First-principles data

near-surface B diffusion into the Si-terminated PtSi(011) slab (cell convention b < a < c, B, 1.3 nm⁻², most stable site with depth d ≤ 2.37 Å → most stable site with 2.37 Å ≤ d ≤ 4.73 Å) was studied in RPBE on rescaled rev-vdW-DF2 geometries (remark: not checked against measurements; a host atom moved far off its site), where its overall classical barrier height (ZPE excluded) equals 1.25 eV. Within BEEF-vdW on rescaled rev-vdW-DF2 geometries, C out-diffusion at the stepped Rh(211) surface (initial state: most stable subsurface site down to 2.15 Å, final state: most stable surface site, 1.4 C atoms nm⁻²) (remark: the same calculation in rev-vdW-DF2 missed its lab check) is found to have an overall classical barrier height (ZPE excluded) of 0.75 eV. The reaction O-H* + AlCl3 → O-AlCl2* + HCl (first ligand exchange) on hydroxylated β-Ga2O3(010), with 5.8 terminal OH and 5.8 bridging OH per nm² (1.37 nm² cell) was studied in r2SCAN+rVV10 (remark: this method missed its lab check on barriers; a lower path may exist; the path ends above the lowest product, and the step's own rise may be far lower; the saddle may be that of another motion), where its overall reaction barrier, maximum energy rise from any state to a subsequent state, including product desorption equals 1.59 eV. Within r2SCAN+rVV10 on rescaled rev-vdW-DF2 geometries, near-surface diffusion of H deeper into Si/Ti-terminated TiSi(210) (axes b < c < a, the most weakly bound atom of an adsorbed layer of 10.3 H atoms/nm² (10 per cell), with the others left on the surface, from its most stable site up to 2.15 Å deep to that 2.15 to 4.3 Å deep) (remark: not checked against measurements; the saddle leads to a state with another adatom moved) is found to have an overall classical barrier height (ZPE excluded) of 0.91 eV. The etch step (*Cl)2(*O)TiCl2 → the surface without it + TiCl4(g) (TiCl4 leaving; once the site has reacted with 4 HCl) on adsorbate-free anatase TiO₂(001) (cell area 1.28 nm²) was studied in ωB97M-V//r2SCAN+rVV10 (remark: not checked against measurements; it's only for a move to another site; other bonds change too; the saddle may be that of another motion; the surface is metastable, as it has a lower form), where its overall activation energy with desorption included, taken as the largest climb from any state to a later one equals 2.13 eV. Within rev-vdW-DF2, subsurface O migration toward the (111) surface of Cu (adsorbate density 5.9 O nm⁻² (3/cell), subsurface-to-surface path of the weakest-bound atom between its lowest-energy sites, initial depth up to 2.15 Å, remaining adsorbates on the surface) (remark: not checked against measurements; a host atom moved far off its site; the saddle leads to a state with another adatom moved) is found to have an overall classical barrier height (ZPE excluded) of 0.30 eV. The reaction SiH3(g) + H* → SiH4(g) (abstraction by a radical) at a surface Sn atom next to Ge on H-terminated Ge(001)-(2×1) (surface supercell of 2.56 nm²) was studied in HSE06-D3(BJ)//r2SCAN+rVV10 with a ωB97M-V cluster correction (remark: r2SCAN+rVV10 missed its lab check on barriers; no saddle was found), where its overall reaction barrier, maximum energy rise from any state to a subsequent state, including product desorption equals 0.29 eV. Within rev-vdW-DF2//r2SCAN+rVV10, the reaction O-H* + (O)2Zr(NEtMe)2* → (O)3Zr(NEtMe)* + HNEtMe (later ligand exchange; following O-H* + Zr(NEtMe)4 → O-Zr(NEtMe)3* + HNEtMe and then O-H* + O-Zr(NEtMe)3* → (O)2Zr(NEtMe)2* + HNEtMe; the grafted Zr is bonded to four O of the surface) on hydroxylated monoclinic ZrO₂(1̄11) surface bearing 4.5 bridging OH per nm² (simulation cell of area 1.33 nm²) (remark: r2SCAN+rVV10 missed its lab check on barriers; may be largely strain; the path ends above the lowest product, and the step's own rise may be far lower) is found to have an effective barrier with desorption included (largest climb from any state to a later one along the reaction path) of 1.59 eV. The ligand transfer F* + SiCl(CH3)3 → Cl* + SiF(CH3)3, which hands Cl to a top Zn atom (originally bonded to 5 F) on ZnF2(110) (1.65 nm² cell) was studied in ωB97M-V//r2SCAN+rVV10 (remark: r2SCAN+rVV10 missed its lab check on barriers; a more strongly bound state lies off this path), where its overall activation energy with desorption included, taken as the largest climb from any state to a later one equals 0.89 eV. near-surface H diffusion into the Sc-terminated ScSi(010) slab (a, b, c with c < a < b, 10.3 atoms of H per nm² adsorbed (6 per cell), weakest-bound atom's move from its most favourable surface site to its most favourable site at most 2.15 Å below the surface, the others remaining on the surface) was studied in rev-vdW-DF2 (remark: not checked against measurements), where its overall classical barrier height (ZPE excluded) equals 1.00 eV, its zero-point energy correction to the barrier equals -0.01 eV and its kinetic prefactor (300 °C) equals 9.4e+12 s⁻¹. Within rev-vdW-DF2, O diffusion toward the bulk at the Ru(0001) surface (15.7 oxygen adatoms per square nanometer (9 per cell), all left on the surface but the most weakly bound, which moves from its best surface site to its best buried site no deeper than 2.15 Å) (remark: not checked against measurements) is found to have an overall classical barrier height (ZPE excluded) of 4.79 eV, a zero-point energy correction to the barrier of -0.01 eV and a kinetic prefactor (300 °C) of 6.8e+12 s⁻¹. Within HSE06-D3(BJ)//r2SCAN+rVV10, the reaction O-H* + In(NMe2)3 → O-In(NMe2)2* + HNMe2 (first ligand exchange) on a-InGaZnO₄ surface with an areal OH density of 6.9 × 10¹⁴ cm⁻² (simulation cell of area 1.16 nm²) (remark: r2SCAN+rVV10 missed its lab check on barriers; a barrierless path may exist; a higher saddle may lie on the way; a lower path may exist; one patch of a glass that a learned potential made; the path ends above the lowest product, and the step's own rise may be far lower) is found to have an effective barrier with desorption included (largest climb from any state to a later one along the reaction path) of 1.34 eV. The etch step (*Si)2(*SiCl)SnCl → the surface without it + SnCl2(g) (SnCl2 leaving, with its neighbour's Cl; Sn in place of the reacting Si atom) on chlorine-passivated Si(100)-2×1 surface with one chlorine atom on each dimer atom (in-plane cell area of 1.18 nm²) was studied in r2SCAN+rVV10 (remark: this method missed its lab check on barriers; for the first to leave a perfect terrace; other bonds change too; the saddle may be that of another motion), where its effective barrier (largest energy rise from an earlier to a later state along the pathway, including desorption) equals 4.59 eV. Within r2SCAN+rVV10, the etch step *RuCl2 + *Cl → RuCl3(g) (the Ru is an adatom, and takes Cl from the terrace) on Cl-covered RuAl(110) (4.0 Cl/nm² on the terrace) (cell area 1.00 nm²) (remark: not checked against measurements; its electronic state is in doubt; r2SCAN+rVV10's magnetism here may be an artefact; the open-shell product is less sure) is found to have an overall activation energy with desorption included, taken as the largest climb from any state to a later one of 5.23 eV.